Formula & Symmetry & System & Method & Remark & Result \\
\hline
amorphous Al$_{2}$O$_{3}$ film surface with an areal OH density of 7.2/nm² & - & bis(ethylbenzene)molybdenum adsorbed on a full inhibitor layer of butylphosphonic acid (bound by BuPO3H2 + OH* → PC4H10O3* + H2O; 5.4 per nm²), less one molecule per cell,, 1.11 nm² cell, gas at 10 Pa & transition-state theory on r2SCAN+rVV10 & not checked against measurements; crowded by its periodic images; one patch of a glass that a learned potential made; the reference layer relaxed to a lower form; the slab has a lower form; with estimated vibrations & lg θ$_{eq}$ for molecular adsorption at 250 °C, with no reactions considered -6.9 \\
amorphous indium-gallium oxide (1:1 In:Ga) & - & O atom (bonded to 2 In and 1 Ga; 3.89 Å from the defect) at interstitial H (charge -1; as a hydroxyl; nearest metals In at 2.4 Å, Ga at 2.5 Å, In at 2.5 Å, In at 2.7 Å and Ga at 3.0 Å) & HSE06 on r2SCAN geometries & such values missed their lab check; a learned potential made the glass; metals trap two of the electrons, and in HSE06 such forms are almost never as stable as charge +1; includes a lasting rearrangement of the glass & C_Q(¹⁷O) 4.42 MHz \\
O vacancy with added N near the amorphous HfO$_{2}$/amorphous InGaZn$_{4}$O$_{7}$ interface & - & 1.0 Å into the amorphous HfO2 from interface 1 & TASK & one site in one model; a metastable level in HSE06; the same calculation in HSE06 missed its lab check & (0/-1) charge transition level above the VBM of amorphous InGaZn$_{4}$O$_{7}$ 1.24 eV \\
elemental rhodium & Fm$\bar{3}$m, #225 & Sn solute atom at an Rh lattice site, coherent TB on (111), & r2SCAN meta-GGA & not checked against measurements & segregation energy at the site closest to the fault plane (negative = bound) -0.043 eV; minimum segregation energy among sites near the fault, negative if attractive -0.058 eV \\
the gas-phase dissociative electron attachment e⁻ + AcOEt → CH3CH2OCO + CH3⁻ & - & parent molecule: ethyl acetate & ωB97M-V//ωB97X-D3(BJ) & not checked against measurements & 0 K thermochemical limit for the reaction 3.98 eV \\
amorphous indium-zinc oxide (2:1 In:Zn) & - & O atom (bonded to 3 In and 1 Zn; 3.73 Å from the defect) at an O vacancy holding one H (charge +1; as H on metal; the missing O was bonded to 3 In; nearest metals In at 2.0 Å, In at 2.1 Å, In at 2.8 Å, In at 3.3 Å and In at 3.7 Å) & r2SCAN meta-GGA & not checked against measurements; a learned potential made the glass; without the cell's charged background, about 0.2 eV higher per unit of positive charge; with the core hole its sign may differ & initial-state chemical shift of the O 1s binding energy from its mean in the defect-free film 0.77 eV; initial-state ΔBE(O 1s) vs. the same atom without the defect -0.01 eV \\
methylated amorphous SiO$_{2}$ with 2.8 × 10¹⁴ Si-CH$_{3}$/cm² and 1.4 × 10¹⁴ OH/cm² (SiOCH model) & - & reaction O-H* + Ru(EtCp)(NC4H4) → O-Ru(EtCp)* + pyrrole (Ru(EtCp)(NC4H4) = (ethylcyclopentadienyl)(pyrrolyl)ruthenium), 1.45 nm² cell, gas at 10 Pa & transition-state theory on r2SCAN+rVV10 & this method missed its lab check on sticking probabilities; one patch of a glass that a learned potential made; the slab may have a lower form & activation energy for reaction out of the adsorbed state from the Arrhenius equation at 250 °C 1.21 eV; log10 of the attempt frequency for reaction from the adsorbed state in s⁻¹ at 250 °C 12.3; log10 of the forward rate constant from the adsorbed state (s⁻¹) at 250 °C 0.6; log10 of the back-reaction rate constant in s⁻¹ at 250 °C 8.6; log10 of the reactive uptake coefficient at 250 °C -11.4 \\
fluorinated monoclinic ZrO2(-111), with 18.0 F per nm² & - & top Zr atom (originally bonded to already come out onto the surface, 6.4 Å from its site, and has 6 F) carrying 3 H (the surface has 3 F fewer), in a rebuilt form of the surface, 1.33 nm² cell & r2SCAN+rVV10 & includes a rearrangement of the surface; the surface has many rebuilt forms, and lower ones may exist; the surface is metastable, as it has a lower form & QTAIM charge of the Zr atom 2.64 e; sum of the Bader charges of the ligands -1.73 e; outward atomic displacement of Zr -2.89 Å; shortest zirconium–surface bond length 2.01 Å; N$_{b}$(Zr–surface), remaining 4 \\
gas-phase EI fragmentation H$_{2}$O$_{2}$ + e⁻ → [HO$_{2}$]⁺ + H + 2e⁻ & - & parent molecule: hydrogen peroxide & CCSD(T)//ωB97X-D3(BJ) & - & 0 K thermochemical limit for the reaction 14.98 eV \\
reconstructed bare β-Si$_{3}$N$_{4}$(0001) after substitution of F for N (2.0 N sites per nm², 3 F per site) & - & 1.50 nm² cell & rev-vdW-DF2//r2SCAN+rVV10 & a rebuilt layer, which a real surface needn't reach & ΔV$_{vac}$ relative to the unmodified surface, referenced to the bulk-like potential in the slab interior 0.70 eV \\
amorphous TiO$_{2}$ film surface with an areal OH density of 4.1/nm² & - & bis(ethylcyclopentadienyl)ruthenium adsorbed on a full inhibitor layer of acetic acid (bound by AcOH + OH* → C2H3O2* + H2O; 4.1 per nm²), less one molecule per cell,, 1.46 nm² cell & transition-state theory on optB88-vdW//r2SCAN+rVV10 & not checked against measurements; one patch of a glass that a learned potential made; with estimated vibrations & Arrhenius activation energy for molecular desorption (250 °C) 1.28 eV; base-10 logarithm of the rate constant for desorption of the intact molecule in s⁻¹ at 150 °C 3.0; base-10 logarithm of the rate constant for desorption of the intact molecule in s⁻¹ at 250 °C 5.9; base-10 logarithm of the rate constant for desorption of the intact molecule in s⁻¹ at 350 °C 7.9 \\
gaseous Ti(iPr)(OMe)2 & - & name: isopropyldimethoxotitanium & ωB97M-V//ωB97X-D3(BJ) & not checked against measurements; a ground state's spin is unsure & electron affinity (adiabatic) 0.23 eV \\
amorphous In-Ga-Zn oxide (In:Ga:Zn = 1:2:1) & - & O atom (of a hydroxyl; neighbours Ga at 1.85 Å (which has 4 O), In at 2.11 Å (6 O); H at 1.003 Å; 1.0 Å from the defect) at interstitial H (charge +1; as a hydroxyl; nearest metals Ga at 2.5 Å, Ga at 2.5 Å, In at 2.6 Å, Ga at 2.9 Å and Ga at 3.3 Å), 1 eV broadening, energy scale calibrated to ZnO's measured peak & r2SCAN with half a core hole & such values missed their lab check; a learned potential made the glass & E$_{onset}$ (O K-edge, σ = 0.25 Mb) 533.51 eV; center of gravity of the O K-edge absorption from 528 to 548 eV 540.69 eV; X-ray absorption peak energy E$_{p}$ (O K edge, 1st of 2 peaks) 534.8 eV; hν at the 2nd of 2 O K-edge absorption maxima 540.9 eV \\
gas-phase dissociative ionization e⁻ + ZnH(OtBu) → ZnH + OtBu⁺ (rearranged) + 2 e⁻ & - & - & CCSD(T)//ωB97X-D3(BJ) & not checked against measurements & 0 K thermochemical limit for the reaction 10.04 eV \\
Ru(0001) surface reaction step Al(CH3)3Cl(s) + RuCl3(s) → Al(CH3)2Cl(s) + Ru(CH3)Cl3(s), with (s) denoting an adsorbed surface species & - & - & r2SCAN+rVV10//rev-vdW-DF2 & the same calculation in rev-vdW-DF2 missed its lab check; a bond is so stretched that an adsorbate may be little more than its pieces; the barrier may be far too high, as the path may not begin at the reactant's lowest pose; the path may not begin at the reactant's pose; only an estimate, as no saddle converged & activation energy E$_{a}$ (reference: reactants adsorbed separately) 1.60 eV \\
CH$_{3}$CCH(ads) → CH$_{2}$CCH(ads) + H(ads) on the Cu(111) surface & - & - & RPBE//rev-vdW-DF2 & - & forward barrier E$_{a}$,fwd, referenced to the adsorbed reactant 1.57 eV; E$_{a}$,app (from the gas-phase reactant) 1.10 eV \\